Calculated properties

formula, space group, case, measured, functional, remark, result
Ge1 Si3 Ta1 Ti1, C2, "(100)-oriented surface, film thickness 6.4 Å", -, DFT (PBE), -, density of states N(E) averaged over approximately E_F ± 0.2 eV 0.544 states/eV per atom
rock salt columbium carbide, Fm3̄m, "(001)-oriented surface, film thickness 4.4 Å", -, DFT-LDA, -, density of states N(E) averaged over approximately E_F ± 0.2 eV 0.368 states/eV per atom
Ni3 Pd2, C2/m, "(100)-oriented surface, film thickness 3.7 Å", -, r2SCAN meta-GGA, -, density of states N(E) averaged over approximately E_F ± 0.2 eV 0.991 states/eV per atom; spin polarisation in the vicinity of the Fermi level -71.76 %; highest spin moment of any atom 1.047 μB
Heusler TiRu₂Al, Fm3̄m, "(110)-oriented surface, film thickness 6.4 Å", -, r2SCAN meta-GGA, -, density of states N(E) averaged over approximately E_F ± 0.2 eV 0.595 states/eV per atom
Rh1 Sn1, P2₁3, "(001)-oriented surface, film thickness 10.3 Å", -, DFT (PBE), -, density of states N(E) averaged over approximately E_F ± 0.2 eV 0.520 states/eV per atom
alpha-NaHg, -, "(001)-oriented surface, film thickness 8.0 Å", -, r2SCAN meta-GGA, -, density of states N(E) averaged over approximately E_F ± 0.2 eV 0.443 states/eV per atom
HfC (hafnium(IV) carbide), -, "thin (001)-oriented layer, thickness ≈ 9 Å, Zr substituted for the outermost Hf", -, RPBE, -, density of states N(E) averaged over approximately E_F ± 0.2 eV 0.157 states/eV per atom
C1 Ge1 Si1 Sn1, R3m, -, -, DFT-LDA, -, density of states N(E) averaged over approximately E_F ± 0.2 eV 0.048 states/eV per atom
Ta₂Si (ditantalum silicide), I4/mcm, "(101)-oriented surface, film thickness 3.9 Å", -, DFT-LDA, -, density of states N(E) averaged over approximately E_F ± 0.2 eV 0.839 states/eV per atom
Mo1 Re1 Se4, Cm, -, -, rev-vdW-DF2, -, density of states N(E) averaged over approximately E_F ± 0.2 eV 0.409 states/eV per atom
Fe, Fd-3m, -, "Fe (fcc, Fm-3m): ordered moment 0.7 μB (for Fe, metastable fcc phase)", DFT (PBE), -, density of states N(E) averaged over approximately E_F ± 0.2 eV 0.969 states/eV per atom; spin polarisation in the vicinity of the Fermi level -35.90 %; highest spin moment of any atom 2.917 μB
β-Sn, I41/amd, "(110) surface, 12.4 Å film", -, RPBE, "doubtful: the k-mesh, or the interpolation on it, may be too coarse", density of states N(E) averaged over approximately E_F ± 0.2 eV 0.633 states/eV per atom
Mo3 Nb1 Ta1 Ti1, Cmm2, -, -, r2SCAN+rVV10, -, density of states N(E) averaged over approximately E_F ± 0.2 eV 0.855 states/eV per atom
B1 indium mononitride, -, "(001)-oriented surface, film thickness 11.6 Å", -, r2SCAN+rVV10, -, density of states N(E) averaged over approximately E_F ± 0.2 eV 0.107 states/eV per atom
RuFe2Ni, P4/mmm, "(110) surface, 6.3 Å film", -, DFT (PBEsol), -, density of states N(E) averaged over approximately E_F ± 0.2 eV 1.537 states/eV per atom; spin polarisation in the vicinity of the Fermi level -11.68 %; highest spin moment of any atom 2.619 μB
C1b MnPtSb, -, "(110)-oriented surface, film thickness 6.6 Å", -, DFT (PBE), doubtful, density of states N(E) averaged over approximately E_F ± 0.2 eV 0.345 states/eV per atom; spin polarisation in the vicinity of the Fermi level 40.41 %